Simulation summary

Crystal & Case & Method & Remark & Result \\
\hline
non-crystalline HfO$_2$ with 6.7 surface OH groups per square nanometer & reaction O-H* + HfCp(NMe2)3 → O-Hf(C5H5)(NMe2)2* + HNMe2 (HfCp(NMe2)3 = (cyclopentadienyl)tris(dimethylamido)hafnium) at a full inhibitor layer of HCOOH (bound by HCOOH + OH* → CHO2* + H2O; 6.7 per nm²), less one molecule per cell,, in-plane cell area 1.19 nm² & r²SCAN+rVV10 & a surface atom is drawn up, over an unknown barrier; one patch of a glass that a learned potential made; other bonds change too & d(H–N) of the reacting pair at the TS 1.34 Å; d(Hf–O) of the reacting pair at the TS 2.14 Å; d(O–H) of the reacting pair at the TS 1.20 Å; d(Hf–N) of the reacting pair at the TS 2.13 Å \\
amorphous Si$_3$N$_4$ surface with 4.3 NH$_2$ nm⁻² and 4.3 NH nm⁻² & reaction N-H* + Mo(NMe2)4 → N-Mo(NMe2)3* + HNMe2 (Mo(NMe2)4 = tetrakis(dimethylamido)molybdenum) at a full inhibitor layer of acetic acid (bound by AcOH + NH2* → C2H3O2* + NH3; 4.3 per nm²), in-plane cell area 1.16 nm² & r²SCAN+rVV10 & one patch of a glass that a learned potential made; the slab has a lower form & transition-state H-N distance of the reacting pairs, shorter of the two 1.28 Å; max of the two reacting H-N distances at the TS 1.35 Å; transition-state Mo-N distance of the reacting pairs, shorter of the two 2.24 Å; max of the two reacting Mo-N distances at the TS 3.53 Å \\